| Crystal | Symmetry | System | Theory | Remark | Result |
|---|---|---|---|---|---|
| Sc5Sb4Bi | Immm, #71 | Sn substituting for Sb (site 2 of 2), 12.5% Sn doping | MS-PBEl | - | density of states within about 0.4 eV of the Fermi energy 0.243 states/eV per atom |
| Cd2SnGeAs4 | I-4 | neutral Cd vacancy (site 2 of 2), 32-atom cell, from the pure elements | r²SCAN+D3(BJ) | doubtful: it includes the strain energy of another functional's geometry | formation energy E_f 2.41 eV |
| Sc2ZrZn | - | (110) film, about 9 Å thick (on the ordered crystal's own axes), with Al for the outermost Sc | DFT-PBEsol | doubtful | density of states within about 0.2 eV of the Fermi energy 0.702 states/eV per atom |
| Er4Co4B3C | Fmmm, #69 | - | MACE-MPA-0 (machine-learned potential) | - | highest Γ-point phonon frequency of the simulation cell 889.0 cm-1 |
| BaAg2GaGe | P4/nmm, #129 | neutral missing Ba atom, 30-atom host supercell | DFT-r2SCAN | - | density of states within about 0.4 eV of the Fermi energy 0.524 states/eV per atom |
| MnCoPt2Ni2 | P2/m, #10 | - | DFT-PBEsol | - | volume per atom 12.4 A^3/atom |
| NbMn8Ru3 | P3m1 | neutral Nb-on-Mn antisite (site 1 of 4), 36-atom cell | r²SCAN+rVV10 | - | density of states within about 0.4 eV of the Fermi energy 0.985 states/eV per atom |
| (001) inverse perovskite Ba3SiO surface | - | film thickness 3.7 Å | PET-OMat-S (machine-learned potential) | - | γ_surf 0.41 J/m^2 |